Computed values

We ran r2SCAN meta-GGA on a pair made of an In-on-Ga substitution and a Sc-on-Ga substitution in GaN (net charge 0 e) and found that its mean QTAIM charge q(Ga) of 2 atoms 4.2 Å from the centre of the defect is 1.61 e, its Bader effective charge of an individual N atom at a distance of 4.5 Å from the defect center is -1.63 e, its mean QTAIM charge q(Ga) of 2 atoms 4.6 Å from the centre of the defect is 1.61 e and its Bader effective charge of an individual Ga atom at a distance of 4.7 Å from the defect center is 1.62 e.
When a Hg-on-Ga substitution in GaAs (charge -1, atom: Ga with 4 As at 2.41 to 2.46 Å, 4.0 Å from the defect) is calculated with r2SCAN meta-GGA, the ground-state Bader charge of Ga is 0.67 e and the shift in the QTAIM atomic charge of Ga from its value in the defect-free crystal is 0.00 e.